- CHCHCHCHCHCO(ads) on Rh(111): rev-vdW-DF2 Bader charge on the adsorbate (net) -0.67 e, Δφ on adsorption at 1.01 nm² per adsorbate -0.75 eV, highest adsorbate normal-mode frequency (harmonic approximation) 3027 cm^-1
- CCCHCC adsorbed on Al/Rh-terminated RhAl(110): rev-vdW-DF2 Bader charge on the adsorbate (net) -1.75 e, Δφ on adsorption at 1.01 nm² per adsorbate -0.24 eV, highest adsorbate normal-mode frequency (harmonic approximation) 3062 cm^-1
- adsorbed CH2CHCH2 on Si-terminated NiSi2(111): rev-vdW-DF2 Bader charge on the adsorbate (net) -1.62 e, Δφ on adsorption at 1.15 nm² per adsorbate -0.35 eV, highest adsorbate normal-mode frequency (harmonic approximation) 2969 cm^-1
- otherwise bare TiN(100) slab with adsorbed ClSiMe3, associative (non-dissociative) adsorption at 0.86 nm⁻²: r²SCAN+rVV10 (remark: at best metastable, as a reacted form is lower in r2SCAN+rVV10) Bader charge on the adsorbate (net, positive for electron loss) -0.05 e, adsorbate-induced work function change -0.61 eV